DFT results

Sr₂SiS₄ (Ama2)
functional: r²SCAN+rVV10 shifted to the HSE06 gap
absorption threshold for vertical transitions at α = 1 μm⁻¹: 4.61 eV
computed absorption onset relative to the band gap: 0.19 eV
absorption threshold for vertical transitions at α = 10 μm⁻¹: 4.93 eV
coefficient of direct absorption for 589 nm light: 0.00 per μm
ideal solar conversion efficiency of a 0.5 micron thick PV cell without phonon-assisted absorption: 0.0 %

LiGd(CN₂)₂ (P2₁/m)
functional: r²SCAN shifted to the HSE06 gap
absorption threshold for vertical transitions at α = 1 μm⁻¹: 4.48 eV
computed absorption onset relative to the band gap: 0.17 eV
absorption threshold for vertical transitions at α = 10 μm⁻¹: 4.62 eV
coefficient of direct absorption for 589 nm light: 0.00 per μm
ideal solar conversion efficiency of a 0.5 micron thick PV cell without phonon-assisted absorption: 0.0 %

CsCuHgS₂ (P2/c)
functional: r²SCAN+rVV10 shifted to the HSE06 gap
absorption threshold for vertical transitions at α = 1 μm⁻¹: 3.05 eV
computed absorption onset relative to the band gap: 0.45 eV
absorption threshold for vertical transitions at α = 10 μm⁻¹: 3.27 eV
coefficient of direct absorption for 589 nm light: 0.00 per μm
ideal solar conversion efficiency of a 0.5 micron thick PV cell without phonon-assisted absorption: 3.4 %

EuI2 (P21/c)
functional: r²SCAN+rVV10 shifted to the HSE06 gap
absorption threshold for vertical transitions at α = 1 μm⁻¹: 3.56 eV
computed absorption onset relative to the band gap: 0.09 eV
absorption threshold for vertical transitions at α = 10 μm⁻¹: 3.76 eV
coefficient of direct absorption for 589 nm light: 0.00 per μm
ideal solar conversion efficiency of a 0.5 micron thick PV cell without phonon-assisted absorption: 1.0 %

C₁₂H₁₂MnN₁₀O₂ (P2₁/c)
functional: r²SCAN+rVV10 shifted to the HSE06 gap
absorption threshold for vertical transitions at α = 1 μm⁻¹: 4.97 eV
computed absorption onset relative to the band gap: 1.80 eV
absorption threshold for vertical transitions at α = 10 μm⁻¹: 5.18 eV
coefficient of direct absorption for 589 nm light: 0.00 per μm
ideal solar conversion efficiency of a 0.5 micron thick PV cell without phonon-assisted absorption: 0.6 %

CaCuAs₂O₇ (P2₁/c)
functional: r²SCAN shifted to the HSE06 gap
absorption threshold for vertical transitions at α = 1 μm⁻¹: 4.43 eV
computed absorption onset relative to the band gap: 0.00 eV
absorption threshold for vertical transitions at α = 10 μm⁻¹: 4.73 eV
coefficient of direct absorption for 589 nm light: 0.00 per μm
ideal solar conversion efficiency of a 0.5 micron thick PV cell without phonon-assisted absorption: 0.0 %

C₁₂H₈Cl₂O₉Pb₂S₂ (P1̄)
functional: r²SCAN+rVV10 shifted to the HSE06 gap
absorption threshold for vertical transitions at α = 1 μm⁻¹: 4.08 eV
computed absorption onset relative to the band gap: 0.05 eV
absorption threshold for vertical transitions at α = 10 μm⁻¹: 4.16 eV
coefficient of direct absorption for 589 nm light: 0.00 per μm
ideal solar conversion efficiency of a 0.5 micron thick PV cell without phonon-assisted absorption: 0.0 %

Lu(OH)₂Cl (P2₁/m)
functional: r²SCAN+rVV10 shifted to the HSE06 gap
absorption threshold for vertical transitions at α = 1 μm⁻¹: 6.97 eV
computed absorption onset relative to the band gap: 0.59 eV
absorption threshold for vertical transitions at α = 10 μm⁻¹: 7.37 eV
coefficient of direct absorption for 589 nm light: 0.00 per μm
ideal solar conversion efficiency of a 0.5 micron thick PV cell without phonon-assisted absorption: 0.0 %

Na₅CoH₈ (Cmmm)
functional: r²SCAN shifted to the HSE06 gap
absorption threshold for vertical transitions at α = 1 μm⁻¹: 4.91 eV
computed absorption onset relative to the band gap: 0.91 eV
absorption threshold for vertical transitions at α = 10 μm⁻¹: 5.95 eV
coefficient of direct absorption for 589 nm light: 0.00 per μm
ideal solar conversion efficiency of a 0.5 micron thick PV cell without phonon-assisted absorption: 0.0 %

Rb₂MgHf₂O₆ (R3̄)
functional: r²SCAN shifted to the HSE06 gap
absorption threshold for vertical transitions at α = 1 μm⁻¹: 5.70 eV
computed absorption onset relative to the band gap: 0.03 eV
absorption threshold for vertical transitions at α = 10 μm⁻¹: 6.48 eV
coefficient of direct absorption for 589 nm light: 0.00 per μm
ideal solar conversion efficiency of a 0.5 micron thick PV cell without phonon-assisted absorption: 0.0 %

YPdF₆ (P1̄)
functional: r²SCAN shifted to the HSE06 gap
absorption threshold for vertical transitions at α = 1 μm⁻¹: 2.91 eV
computed absorption onset relative to the band gap: 0.10 eV
absorption threshold for vertical transitions at α = 10 μm⁻¹: 3.56 eV
coefficient of direct absorption for 589 nm light: 0.00 per μm
ideal solar conversion efficiency of a 0.5 micron thick PV cell without phonon-assisted absorption: 2.4 %

Sr₃BrCl₅ (C2/m)
functional: r²SCAN+rVV10 shifted to the HSE06 gap
absorption threshold for vertical transitions at α = 1 μm⁻¹: 6.58 eV
computed absorption onset relative to the band gap: 0.30 eV
absorption threshold for vertical transitions at α = 10 μm⁻¹: 7.30 eV
coefficient of direct absorption for 589 nm light: 0.00 per μm
ideal solar conversion efficiency of a 0.5 micron thick PV cell without phonon-assisted absorption: 0.0 %

YAcWO₆ (P312)
functional: r²SCAN shifted to the HSE06 gap
absorption threshold for vertical transitions at α = 1 μm⁻¹: 4.96 eV
computed absorption onset relative to the band gap: 0.27 eV
absorption threshold for vertical transitions at α = 10 μm⁻¹: 5.20 eV
coefficient of direct absorption for 589 nm light: 0.00 per μm
ideal solar conversion efficiency of a 0.5 micron thick PV cell without phonon-assisted absorption: 0.0 %

K₄FeP₂S₈ (P1̄)
functional: r²SCAN+rVV10 shifted to the HSE06 gap
absorption threshold for vertical transitions at α = 1 μm⁻¹: 3.66 eV
computed absorption onset relative to the band gap: 0.55 eV
absorption threshold for vertical transitions at α = 10 μm⁻¹: 4.49 eV
coefficient of direct absorption for 589 nm light: 0.00 per μm
ideal solar conversion efficiency of a 0.5 micron thick PV cell without phonon-assisted absorption: 0.5 %

Li₄ScUO₆ (C2)
functional: r²SCAN+U shifted to the HSE06 gap
absorption threshold for vertical transitions at α = 1 μm⁻¹: 3.96 eV
computed absorption onset relative to the band gap: 0.08 eV
absorption threshold for vertical transitions at α = 10 μm⁻¹: 5.72 eV
coefficient of direct absorption for 589 nm light: 0.00 per μm
ideal solar conversion efficiency of a 0.5 micron thick PV cell without phonon-assisted absorption: 0.0 %

BiCoTeO6 (P-31c)
functional: r²SCAN+U shifted to the HSE06 gap
absorption threshold for vertical transitions at α = 1 μm⁻¹: 3.41 eV
computed absorption onset relative to the band gap: 0.18 eV
absorption threshold for vertical transitions at α = 10 μm⁻¹: 3.76 eV
coefficient of direct absorption for 589 nm light: 0.00 per μm
ideal solar conversion efficiency of a 0.5 micron thick PV cell without phonon-assisted absorption: 1.6 %

monazite-type SrSeO₄
functional: r²SCAN shifted to the HSE06 gap
absorption threshold for vertical transitions at α = 1 μm⁻¹: 6.68 eV
computed absorption onset relative to the band gap: 0.71 eV
absorption threshold for vertical transitions at α = 10 μm⁻¹: 7.01 eV
coefficient of direct absorption for 589 nm light: 0.00 per μm
ideal solar conversion efficiency of a 0.5 micron thick PV cell without phonon-assisted absorption: 0.0 %

AcSb₅O₁₂ (R3̄m)
functional: r²SCAN shifted to the HSE06 gap
absorption threshold for vertical transitions at α = 1 μm⁻¹: 4.92 eV
computed absorption onset relative to the band gap: 0.24 eV
absorption threshold for vertical transitions at α = 10 μm⁻¹: 4.95 eV
coefficient of direct absorption for 589 nm light: 0.00 per μm
ideal solar conversion efficiency of a 0.5 micron thick PV cell without phonon-assisted absorption: 0.0 %

C₃₈H₃₂As₂ (C2)
functional: r²SCAN+rVV10 shifted to the HSE06 gap
absorption threshold for vertical transitions at α = 1 μm⁻¹: 4.45 eV
computed absorption onset relative to the band gap: 0.03 eV
absorption threshold for vertical transitions at α = 10 μm⁻¹: 4.64 eV
coefficient of direct absorption for 589 nm light: 0.00 per μm
ideal solar conversion efficiency of a 0.5 micron thick PV cell without phonon-assisted absorption: 0.0 %

RaEuF5 (C2/c)
functional: r²SCAN shifted to the HSE06 gap
absorption threshold for vertical transitions at α = 1 μm⁻¹: 5.27 eV
computed absorption onset relative to the band gap: 0.01 eV
absorption threshold for vertical transitions at α = 10 μm⁻¹: 6.71 eV
coefficient of direct absorption for 589 nm light: 0.00 per μm
ideal solar conversion efficiency of a 0.5 micron thick PV cell without phonon-assisted absorption: 0.0 %

Rb₂BrCl (R3̄m)
functional: r²SCAN+rVV10 shifted to the HSE06 gap
absorption threshold for vertical transitions at α = 1 μm⁻¹: 5.74 eV
computed absorption onset relative to the band gap: 0.03 eV
absorption threshold for vertical transitions at α = 10 μm⁻¹: 6.69 eV
coefficient of direct absorption for 589 nm light: 0.00 per μm
ideal solar conversion efficiency of a 0.5 micron thick PV cell without phonon-assisted absorption: 0.0 %

AgScW₂O₈ (C2/c)
functional: r²SCAN shifted to the HSE06 gap
absorption threshold for vertical transitions at α = 1 μm⁻¹: 3.54 eV
computed absorption onset relative to the band gap: 0.21 eV
absorption threshold for vertical transitions at α = 10 μm⁻¹: 3.85 eV
coefficient of direct absorption for 589 nm light: 0.00 per μm
ideal solar conversion efficiency of a 0.5 micron thick PV cell without phonon-assisted absorption: 1.0 %

AgFeP₂O₇ (P2₁/c)
functional: r²SCAN+U shifted to the HSE06 gap
absorption threshold for vertical transitions at α = 1 μm⁻¹: 3.43 eV
computed absorption onset relative to the band gap: 0.01 eV
absorption threshold for vertical transitions at α = 10 μm⁻¹: 3.49 eV
coefficient of direct absorption for 589 nm light: 0.00 per μm
ideal solar conversion efficiency of a 0.5 micron thick PV cell without phonon-assisted absorption: 1.6 %

Cs₂GaF₅ (P4/mmm)
functional: r²SCAN shifted to the HSE06 gap
absorption threshold for vertical transitions at α = 1 μm⁻¹: 8.07 eV
computed absorption onset relative to the band gap: 0.38 eV
absorption threshold for vertical transitions at α = 10 μm⁻¹: 9.46 eV
coefficient of direct absorption for 589 nm light: 0.00 per μm
ideal solar conversion efficiency of a 0.5 micron thick PV cell without phonon-assisted absorption: 0.0 %

C₁₀H₁₃BrO₄S (P1̄)
functional: r²SCAN+rVV10 shifted to the HSE06 gap
absorption threshold for vertical transitions at α = 1 μm⁻¹: 4.90 eV
computed absorption onset relative to the band gap: 0.01 eV
absorption threshold for vertical transitions at α = 10 μm⁻¹: 4.94 eV
coefficient of direct absorption for 589 nm light: 0.00 per μm
ideal solar conversion efficiency of a 0.5 micron thick PV cell without phonon-assisted absorption: 0.0 %

AlNbCl₈ (Cmcm)
functional: r²SCAN+rVV10 shifted to the HSE06 gap
absorption threshold for vertical transitions at α = 1 μm⁻¹: 3.43 eV
computed absorption onset relative to the band gap: 0.17 eV
absorption threshold for vertical transitions at α = 10 μm⁻¹: 3.72 eV
coefficient of direct absorption for 589 nm light: 0.00 per μm
ideal solar conversion efficiency of a 0.5 micron thick PV cell without phonon-assisted absorption: 1.7 %

Cs₃VCl₆ (P2₁/c)
functional: r²SCAN+U+rVV10 shifted to the HSE06 gap
absorption threshold for vertical transitions at α = 1 μm⁻¹: 3.23 eV
computed absorption onset relative to the band gap: 0.09 eV
absorption threshold for vertical transitions at α = 10 μm⁻¹: 4.48 eV
coefficient of direct absorption for 589 nm light: 0.00 per μm
ideal solar conversion efficiency of a 0.5 micron thick PV cell without phonon-assisted absorption: 0.4 %

Rb₄CuGe₂O₇ (P1̄)
functional: r²SCAN shifted to the HSE06 gap
absorption threshold for vertical transitions at α = 1 μm⁻¹: 3.94 eV
computed absorption onset relative to the band gap: 0.02 eV
absorption threshold for vertical transitions at α = 10 μm⁻¹: 5.40 eV
coefficient of direct absorption for 589 nm light: 0.00 per μm
ideal solar conversion efficiency of a 0.5 micron thick PV cell without phonon-assisted absorption: 0.0 %

C14H14N4O4 (P-1)
functional: r²SCAN+rVV10 shifted to the HSE06 gap
absorption threshold for vertical transitions at α = 1 μm⁻¹: 3.21 eV
computed absorption onset relative to the band gap: 0.07 eV
absorption threshold for vertical transitions at α = 10 μm⁻¹: 4.08 eV
coefficient of direct absorption for 589 nm light: 0.00 per μm
ideal solar conversion efficiency of a 0.5 micron thick PV cell without phonon-assisted absorption: 1.9 %

Li₃TaO₄ (P2/c)
functional: r²SCAN shifted to the HSE06 gap
absorption threshold for vertical transitions at α = 1 μm⁻¹: 6.37 eV
computed absorption onset relative to the band gap: 0.24 eV
absorption threshold for vertical transitions at α = 10 μm⁻¹: 6.56 eV
coefficient of direct absorption for 589 nm light: 0.00 per μm
ideal solar conversion efficiency of a 0.5 micron thick PV cell without phonon-assisted absorption: 0.0 %

Rb₃NaTl₂Cl₆ (C2/m)
functional: r²SCAN+rVV10 shifted to the HSE06 gap
absorption threshold for vertical transitions at α = 1 μm⁻¹: 4.85 eV
computed absorption onset relative to the band gap: 0.20 eV
absorption threshold for vertical transitions at α = 10 μm⁻¹: 5.34 eV
coefficient of direct absorption for 589 nm light: 0.00 per μm
ideal solar conversion efficiency of a 0.5 micron thick PV cell without phonon-assisted absorption: 0.0 %

SbO₂F (C2/c)
functional: r²SCAN shifted to the HSE06 gap
absorption threshold for vertical transitions at α = 1 μm⁻¹: 3.54 eV
computed absorption onset relative to the band gap: 0.27 eV
absorption threshold for vertical transitions at α = 10 μm⁻¹: 4.42 eV
coefficient of direct absorption for 589 nm light: 0.00 per μm
ideal solar conversion efficiency of a 0.5 micron thick PV cell without phonon-assisted absorption: 1.2 %